Fr<sub>2</sub>NaAlP<sub>2</sub> in No. 72 by r2SCAN+rVV10 -> electron effective mass along a 0.19 m₀, effective electron mass in the b direction 0.20 m₀, m<sub>e</sub>* along c 0.20 m₀
C<sub>12</sub>H<sub>13</sub>F<sub>3</sub>N<sub>2</sub>O<sub>5</sub> in No. 1 by r2SCAN+rVV10 -> average C Bader charge 0.61 e, average H Bader charge 0.26 e, average O Bader charge -1.24 e, average N Bader charge -1.23 e, average F Bader charge -0.68 e
KAl(SO4)2 in C2/m by DFT-r2SCAN -> modulus of the aluminum nuclear quadrupole coupling e²Qq/h 1.70 MHz, highest NQR transition frequency for Al 0.481 MHz, EFG tensor eigenvalue V<sub>zz</sub> for S -3.19 ×10²¹ V/m², quadrupole asymmetry parameter for sulfur 0.26, modulus of the sulfur nuclear quadrupole coupling e²Qq/h 5.35 MHz, highest NQR transition frequency for S 2.70 MHz
Ti<sub>3</sub>CuZn<sub>2</sub> in No. 123 by DFT-r2SCAN -> small-sphere absorption in water over the 400–700 nm range 16 μm²/μm³, small-sphere absorption in water over the 700–1350 nm range 6.9 μm²/μm³
BaMgRhIn3 in Pmma by DFT-r2SCAN -> shortest Mg–Rh distance 2.60 angstrom, shortest Rh–In distance 2.81 angstrom, shortest Ba–Rh distance 3.32 angstrom
SrThN<sub>2</sub> in No. 166 by DFT-HSE06 -> calculated E<sub>g</sub>^dir 1.90 eV, calculated E<sub>g</sub>^SOC 1.57 eV, calculated minimum direct band gap with spin-orbit coupling 1.57 eV
Rb<sub>2</sub>CuBr<sub>3</sub> in No. 62 by r2SCAN+rVV10 -> second-order elastic constant C<sub>44</sub> 10.0 GPa, second-order elastic constant C<sub>55</sub> 12.0 GPa, second-order elastic constant C<sub>66</sub> 8.4 GPa
CrIrSbO<sub>6</sub> in No. 102 by r2SCAN+U -> magnetization M 0.2 μB per atom
AgHg<sub>2</sub>NpO<sub>6</sub> in No. 2 by DFT-HSE06 -> calculated electronic band gap 1.7 eV
Li3Mg2US6 in C2/m by DFT-HSE06 -> calculated E<sub>g</sub>^dir 2.82 eV
Zr<sub>2</sub>Fe<sub>3</sub>Al in No. 166 by DFT-r2SCAN -> magnetization M 0.0 μB per atom
LaCo<sub>4</sub>B in No. 191 by DFT-r2SCAN -> EFG tensor eigenvalue V<sub>zz</sub> for B -0.31 ×10²¹ V/m², quadrupole asymmetry parameter for boron 0.70, modulus of the boron nuclear quadrupole coupling e²Qq/h 0.306 MHz, highest NQR transition frequency for B 0.165 MHz